First-principles data

bare monoclinic ZrO2(-111), surface Zr atom (bonded to 6 O, and to O of the adsorbate; 1.3 Å below the adsorbate-free surface's top heavy atom) beside intact adsorbed iPrOH, coverage 0.75 per nm² by r2SCAN ΔSCF on r2SCAN+rVV10 geometries (remark: its lab check passed, but had no case like this; less sure for a transition metal in a compound) -> ΔEB(Zr 3d5/2) relative to the substrate line 0.04 eV, initial-state contribution to the Zr 3d5/2 core-level shift relative to the substrate peak -0.04 eV, final-state component of the Zr 3d5/2 CLS (referenced to the substrate line) 0.08 eV